First-principles data

compound  symmetry  case  functional  remark  result  expt.
SnGe2Si3N8  Pm, No. 6  -  DFT-PBEsol  -  conduction-band effective mass 0.36 m_0  -
Ba2TaIrO6  P4/mmm, No. 123  +3% biaxial strain in the (001) plane  DFT-r2SCAN  -  cell volume per atom 14 Å3/atom  -
FeCo2Sn3  Cmmm  -  AM05  -  average DOS within approximately ±0.2 eV of the Fermi level 1.067 states/eV per atom; DOS spin polarization near EF -61.89 %; maximum site-projected spin moment 1.377 Bohr magnetons  -
AuScSTe  R3m  -  PBE+D3(BJ)  doubtful  average DOS within approximately ±0.2 eV of the Fermi level 0.048 states/eV per atom  -
SmCo2Sn2  P4/nmm, No. 129  -  DFT-PBE  -  enthalpy of formation -0.3 eV/atom  -
HfRh3  Pm-3m, No. 221  -  DFT-r2SCAN  -  softest optical mode frequency at q = 0 (negative if unstable) 132.3 1/cm  -
hexagonal ReB2  P63/mmc, No. 194  -  DFT-PBEsol  -  enthalpy of formation -0.5 eV/atom  -
PbSrHf2O6  P4/mmm  on the lattice of BaSrHf2O6  AM05  -  theoretical lowest direct bandgap 3.553 eV  -
In2SbBr  Cm, No. 8  -  PBE+D3(BJ)  -  enthalpy of formation -0.2 eV/atom  -
Sc2BN3  P-3m1  -  MACE-MPA-0 (machine-learned potential)  -  cell volume per atom 10 Å3/atom  -
Ba2SrTi3O9  Cmmm, No. 65  at 5 GPa  vdW-DF-cx  -  cell volume per atom 12 Å3/atom  -
orthorhombic HgO  -  +2.25% shear strain between [001] and [100]  r2SCAN+D3(BJ)  -  theoretical band gap 1.4 eV  unstrained HgO (Pnma): band gap = 2.15 eV (300 K)